Calculated properties

1. OH-covered a-SiO₂ with 4.1 OH sites per nm², reaction O-H* + O-Pd(acac)* → (O)2Pd* + Hacac (later ligand exchange; following O-H* + Pd(acac)2 → O-Pd(acac)* + Hacac; the grafted Pd is bonded to one O and one OH of the surface), computational cell spanning 1.45 nm^2: HSE06-D3(BJ)//r2SCAN+rVV10 with a ωB97M-V cluster correction (remark: r2SCAN+rVV10 missed its lab check on barriers; may be largely strain; one patch of a glass that a learned potential made; the path ends above the lowest product, and the step's own rise may be far lower) overall barrier for reaction and desorption, taken as the largest uphill energy difference from any earlier to any later state 3.59 eV
2. β-Ga₂O₃(010), hydroxylated, terminal OH 5.8 nm⁻², bridging OH 5.8 nm⁻², reaction O-H* + Hf(NMe2)4 → O-Hf(NMe2)3* + HNMe2 (first ligand exchange), 1.37 nm² simulation cell: rev-vdW-DF2//r2SCAN+rVV10 (remark: r2SCAN+rVV10 missed its lab check on barriers; a barrierless path may exist; a lower path may exist; a surface atom is also pulled from its site; other bonds change too; the path ends above the lowest product, and the step's own rise may be far lower) energetic span of the reaction path, desorption included (largest rise from any state to a later one) 0.82 eV
3. InF3(01-12), ligand transfer F* + Si(CH3)3(NMe2) → NMe2* + SiF(CH3)3, which hands NMe2 to a top In atom (originally bonded to 6 F), 1.17 nm² cell: r2SCAN+rVV10 (remark: this method missed its lab check on barriers; a lower path may exist; includes a rearrangement after desorption) effective barrier including desorption, defined as the largest rise from any state to a later state 0.88 eV
4. H-saturated diamond(111) surface with each top C bearing one H, etch step (*C)3CH + O(g) → (*C)3C• + OH(g) (O• taking H), in-plane supercell area: 0.88 nm2: HSE06-D3(BJ)//r2SCAN+rVV10 (remark: this method missed its lab check on barriers; a spin crossing wasn't calculated; no saddle was found; other bonds change too; semilocal DFT tends to lower or remove radicals' barriers; the barrier from the intact adsorbed state is unknown) effective barrier including desorption, defined as the largest rise from any state to a later state 4.23 eV
5. outward diffusion of N at the Si-terminated C49-TiSi2(021) surface, axes a < c < b, the most weakly bound atom of an adsorbed layer of 4.9 N atoms/nm² (4 per cell), with the others left on the surface, from its most stable site 2.37 to 4.73 Å deep to that up to 2.37 Å deep: RPBE on rescaled rev-vdW-DF2 geometries (remark: not checked against measurements; the real surface would probably be partly covered by its own adatoms; a lower minimum on the inner side makes the barrier from there higher) overall electronic energy barrier (w/o ZPVE) 1.31 eV
6. GaF₃(011̄2), fivefold site, ligand transfer F* + GeCl4 → Cl* + GeFCl3, which hands Cl to a top Ga atom (originally bonded to 5 F), in-plane supercell area: 2.01 nm2: HSE06-D3(BJ)//r2SCAN+rVV10 (remark: r2SCAN+rVV10 missed its lab check on barriers; a more strongly bound state lies off this path; the ligand ends on another atom) effective barrier including desorption, defined as the largest rise from any state to a later state 0.55 eV
7. outward diffusion of O at the stepped Ru(10-15) surface, the most weakly bound atom of an adsorbed layer of 4.9 O atoms/nm² (5 per cell), with the others left on the surface, from its most stable site up to 2.15 Å deep to that on the surface: rev-vdW-DF2 (remark: not checked against measurements) overall electronic energy barrier (w/o ZPVE) 0.08 eV, ZPE correction to Ea -0.02 eV, kinetic prefactor (300 °C) 6.5e+12 s⁻¹
8. (011̄2) surface of α-AlF₃ at its pentacoordinate site, ligand transfer F* + SiCl4 → Cl* + SiFCl3, which hands Cl to a top Al atom (originally bonded to 5 F; already with 1 Cl in place of as many F), in-plane supercell area: 1.92 nm2: HSE06-D3(BJ)//r2SCAN+rVV10 (remark: r2SCAN+rVV10 missed its lab check on barriers; a more strongly bound state lies off this path; other bonds change too; the barrier may be largely the molecule's release from another site; the ligand ends on another atom) effective barrier including desorption, defined as the largest rise from any state to a later state 0.67 eV
9. hydroxylated hexagonal La₂O₃(0001) at a coverage of 10.0 OH per nm², reaction O-H* + TiCl4 → O-TiCl3* + HCl (first ligand exchange), 1.20 nm² simulation cell: rev-vdW-DF2//r2SCAN+rVV10 (remark: r2SCAN+rVV10 missed its lab check on barriers; other bonds change too; the path ends above the lowest product, and the step's own rise may be far lower; the products lie above the transition state; the saddle covers only part of the step) energetic span of the reaction path, desorption included (largest rise from any state to a later one) 1.74 eV
10. near-surface diffusion of O away from the bulk in Co/Si-terminated CoSi(100), subsurface (up to 2.15 Å deep) → surface, most stable site of each, for the weakest-bound O at 10.3 atoms/nm² (8/cell), others still adsorbed: r2SCAN+rVV10 on rescaled rev-vdW-DF2 geometries (remark: not checked against measurements; the slab may have a lower magnetic state; the highest saddle may be that of a move along the surface; the saddle leads to a state with another adatom moved) overall electronic energy barrier (w/o ZPVE) 0.35 eV
11. amorphous Ta₂O₅ with 4.7×10¹⁴ OH/cm², reaction O-Zr(NEtMe)3* + H2O → O-Zr(NEtMe)2(OH)* + HNEtMe (co-reactant's ligand exchange; following O-H* + Zr(NEtMe)4 → O-Zr(NEtMe)3* + HNEtMe; the grafted Zr is bonded to one O and one OH of the surface), 1.27 nm² simulation cell: RPBE//r2SCAN+rVV10 (remark: r2SCAN+rVV10 missed its lab check on barriers; a barrierless path may exist; a higher saddle may lie on the way; a lower path may exist; one patch of a glass that a learned potential made; other bonds change too; the path ends above the lowest product, and the step's own rise may be far lower; the saddle covers only a later part of the step) energetic span of the reaction path, desorption included (largest rise from any state to a later one) 0.00 eV
12. N diffusing inward at the Al-terminated γ-TiAl(110) surface, indices of the four-atom cell, the most weakly bound atom of an adsorbed layer of 4.4 N atoms/nm² (3 per cell), with the others left on the surface, from its most stable site up to 2.15 Å deep to that 2.15 to 5 Å deep: r2SCAN+rVV10 on rescaled rev-vdW-DF2 geometries (remark: not checked against measurements; the slab may have a lower magnetic state; the shallow and deep sites lie at nearly one depth) overall electronic energy barrier (w/o ZPVE) 2.22 eV